{"compound": "potassium thallium fluoride (K3TlF4)", "space_group": "No. 139", "method": "DFT (r2SCAN)", "enthalpy of formation [eV/atom]": -2.65}
{"compound": "LaY2Ga4 intermetallic", "space_group": "No. 71", "method": "DFT (r2SCAN)", "enthalpy of formation [eV/atom]": -0.78}